Computed values

## Cu3Sb (I-43d)
r²SCAN results
magnetization M: 0.0 μB per atom

## tetragonal Ba$_{2}$Sc$_{8}$Ni$_{7}$Sb$_{8}$S$_{2}$ (P-4m2)
r²SCAN results
magnetization M: 0.0 μB per atom

## tetragonal BaBeS$_{2}$ (I-42d)
HSEsol results
magnetization M: 0.0 μB per atom

## RbHf3ZrN5 (R3m)
r²SCAN results
magnetization M: 0.0 μB per atom

## Bi2Cd3OF10 (C2)
r²SCAN+rVV10 results
magnetization M: 0.0 μB per atom

## Na2Li7Mg3Au6In3Sn3 (P3m1)
r²SCAN+rVV10 results
magnetization M: 0.0 μB per atom

## trigonal Ti$_{13}$Nb$_{4}$O$_{4}$N$_{15}$ (P-3m1)
r²SCAN results
magnetization M: 0.0 μB per atom

## SiOS (Pnma)
rev-vdW-DF2 results
magnetization M: 0.0 μB per atom

## triclinic MgS$_{2}$O$_{7}$ (P-1)
r²SCAN results
magnetization M: 0.0 μB per atom

## orthorhombic RbBa$_{2}$Sr$_{2}$Ca$_{2}$H$_{5}$S$_{4}$ (Ccce)
r²SCAN0 results
magnetization M: 0.0 μB per atom

## BOI (Pnma)
rev-vdW-DF2 results
magnetization M: 0.0 μB per atom

## monoclinic YHfAu$_{6}$ (P2$_{1}$/m)
r²SCAN results
magnetization M: 0.0 μB per atom

## Hf3W2NiCu3 (I4mm)
r²SCAN results
magnetization M: 0.0 μB per atom

## tetragonal MgHgSn$_{2}$As$_{4}$ (I-4)
r²SCAN+rVV10 results
magnetization M: 0.0 μB per atom

## tetragonal Hf$_{2}$ZnBi$_{2}$ (I4/mmm)
r²SCAN+rVV10 results
magnetization M: 0.0 μB per atom

## monoclinic CsMg$_{4}$B$_{3}$N$_{6}$ (P2$_{1}$/c)
r²SCAN results
magnetization M: 0.0 μB per atom

## tetragonal In$_{2}$Se$_{2}$S (I4$_{1}$md)
r²SCAN+rVV10 results
magnetization M: 0.0 μB per atom

## tetragonal Cs$_{2}$Ru$_{8}$Ir$_{4}$Al$_{7}$Ge$_{3}$Si$_{2}$ (P4mm)
r²SCAN+rVV10 results
magnetization M: 0.0 μB per atom

## trigonal Mn$_{2}$Ru$_{3}$Sn (P-3m1)
r²SCAN results
magnetization M: 0.0 μB per atom

## rhombohedral LiMgHf$_{2}$B$_{5}$ (R3m)
r²SCAN results
magnetization M: 0.0 μB per atom

## tetragonal Hf$_{5}$Ru$_{8}$In$_{5}$ (I4/m)
r²SCAN results
magnetization M: 0.0 μB per atom

## rhombohedral Ba$_{4}$La$_{2}$Ti$_{3}$Nb$_{2}$O$_{18}$ (R-3m)
HSE06 results
magnetization M: 0.0 μB per atom

## rhombohedral Cu$_{3}$Al$_{4}$PS$_{6}$ (R3)
r²SCAN results
magnetization M: 0.0 μB per atom

## cubic LiCu$_{4}$Sn (F-43m)
r²SCAN results
magnetization M: 0.0 μB per atom

## monoclinic HfV$_{6}$O$_{17}$ (C2)
HSE06 results
magnetization M: 0.0 μB per atom

## tetragonal NaAu$_{4}$In$_{2}$ (I4/mmm)
r²SCAN results
magnetization M: 0.0 μB per atom

## tetragonal LaCuPd$_{2}$S$_{4}$ (P4$_{2}$/mmc)
r²SCAN results
magnetization M: 0.0 μB per atom

## rhombohedral SrSnSe$_{2}$ (R-3m)
r²SCAN+rVV10 results
magnetization M: 0.0 μB per atom

## Ti3Au2C2 (P63mc)
r²SCAN results
magnetization M: 0.0 μB per atom

## cubic LiY$_{3}$Zn$_{4}$ (Im-3m)
r²SCAN results
magnetization M: 0.0 μB per atom

## tetragonal CuMg$_{2}$InS$_{4}$ (I-42m)
r²SCAN results
magnetization M: 0.0 μB per atom

## rhombohedral Sr$_{3}$As$_{2}$O$_{6}$ (R3c)
r²SCAN results
magnetization M: 0.0 μB per atom